## an intermediate of the gas-phase protolysis PtCl2(CO)2 + CH3CH(CH3)OH → Pt(CH3CH(CH3)O)Cl(CO)2 + HCl, singlet, whose only reacting bonds are the old H-O and the new Pt-O
ωB97X-D3(BJ) results
Pt-Cl distance (bond that the reaction breaks): 3.27 Å
Pt-Cl Mayer bond order (bond that the reaction breaks): 0.07
H-O distance (bond that the reaction breaks): 1.00 Å
H-O Mayer bond order (bond that the reaction breaks): 0.84
Pt-O distance (bond that the reaction forms): 2.10 Å
Pt-O Mayer bond order (bond that the reaction forms): 0.42

## ferroelectric LiNbO3 [R3c], H on O's site
r²SCAN results
unpaired electrons (charge +3): 0.0
unpaired electrons (charge +1): 0.0
unpaired electrons (charge 0): 1

## GaN(10-10) facet whose top Ga atoms each carry one OH and whose top N atoms each carry one H, etch step *Ga + *OH + HF(g) + HF(g) → *Ga-F + HF(g) + H2O(g) (HF turning OH into H2O, with a second HF as the proton's relay), in-plane cell area of 0.99 nm²
r2SCAN+rVV10 results
remark: the saddle covers only a later part of the step
change in the cell's outward dipole (at the transition state, from the surface before the step): -0.20 e Å

## Hf0.25Zr0.75O2, polar orthorhombic phase (Pca21), 0 GPa, Zr24Hf8O64 quasirandom supercell, single configuration
r2SCAN+rVV10 results
volume per cation site: 33.69 Å³
mean polar displacement of the anions from their fluorite sites: 0.288 Å